Crystal  Space group  Functional  Electron effective mass m$_{n}$* (density of states) [m_e]  N$_{c}$ at 300 K [cm⁻³]  Energy offset of the second conduction band from the first [eV]  Effective mass (holes) [m_e]  Hole density-of-states effective mass [m_e]  Valence band effective density of states N$_{v}$ at 300 K [cm⁻³]
MgPd3O6  Cmmm  r2SCAN  2.8  1.2e+20  0.04  1.5  4.5  2.4e+20